Computed values

According to rev-vdW-DF2, ZnAl₂GeO₆ (P-3m1, #164) has a Voigt–Reuss–Hill shear modulus of 50.36 GPa, an E_Hill of 126.2 GPa, a single-crystal elastic constant C11 of 283.2 GPa, a single-crystal elastic constant C12 of 110.5 GPa, a single-crystal elastic constant C13 of 36.28 GPa and a single-crystal elastic constant C33 of 63.73 GPa.
According to PET-OMat-S (machine-learned potential), La₂PdNiSn₂ (P-6m2, #187) (remark: doubtful: it relaxed to a cell whose proportions differ from the given one's by over 8%) has a Voigt–Reuss–Hill shear modulus of 13.97 GPa, an E_Hill of 38.97 GPa, a single-crystal elastic constant C11 of 109.1 GPa, a single-crystal elastic constant C12 of 91.14 GPa, a single-crystal elastic constant C13 of 56.32 GPa and a single-crystal elastic constant C33 of 49.86 GPa.
According to r2SCAN meta-GGA, TaMnIrNi (Pmmm, #47) (remark: doubtful) has a Voigt–Reuss–Hill shear modulus of 101.0 GPa, an E_Hill of 263.4 GPa, an orbital contribution to the magnetic moment of the most magnetic element of 0.020 μB, a ν (Hill average) of 0.304, a longitudinal sound velocity vl (polycrystalline) of 4.938 km s⁻¹ and an aggregate shear-wave velocity VS of 2.621 km s⁻¹.
According to MACE-MPA-0+D3(BJ) (machine-learned potential), Cu₂ZnIn₂Se₅ (Cm, #8) has a Voigt–Reuss–Hill shear modulus of 19.54 GPa, an E_Hill of 53.01 GPa, a ν (Hill average) of 0.356, a longitudinal sound velocity vl (polycrystalline) of 3.940 km s⁻¹, an aggregate shear-wave velocity VS of 1.861 km s⁻¹ and an elastic Debye temperature θD of 216.0 K.
At the GAM level, ordered Ba₀.₅Sr₀.₅Cl₂ (P4/mmm, #123) shows a Voigt–Reuss–Hill shear modulus of 10.65 GPa, an E_Hill of 28.82 GPa, a single-crystal elastic constant C11 of 47.69 GPa, a single-crystal elastic constant C12 of 30.16 GPa and a single-crystal elastic constant C13 of 19.14 GPa.
At the PET-OMat-S (machine-learned potential) level, Co₂Nb₃Ge₄ (C2/m, #12) shows a Voigt–Reuss–Hill shear modulus of 53.15 GPa, an E_Hill of 143.8 GPa, a ν (Hill average) of 0.353, a longitudinal sound velocity vl (polycrystalline) of 5.326 km s⁻¹, an aggregate shear-wave velocity VS of 2.540 km s⁻¹ and an elastic Debye temperature θD of 341.9 K.
At the PET-OMat-S (machine-learned potential) level, Sc4PtAuAg6 (I4mm) shows a Voigt–Reuss–Hill shear modulus of 37.12 GPa, an E_Hill of 98.54 GPa, a single-crystal elastic constant C11 of 173.6 GPa, a single-crystal elastic constant C12 of 35.88 GPa, a single-crystal elastic constant C13 of 69.52 GPa and a single-crystal elastic constant C33 of 160.5 GPa.
At the MACE-MPA-0 (machine-learned potential) level, AuPd₂InSn₄ (P-3m1, #164) shows a Voigt–Reuss–Hill shear modulus of 17.87 GPa, an E_Hill of 49.27 GPa, a single-crystal elastic constant C11 of 85.87 GPa, a single-crystal elastic constant C12 of 60.51 GPa, a single-crystal elastic constant C13 of 50.38 GPa and a single-crystal elastic constant C33 of 116.9 GPa.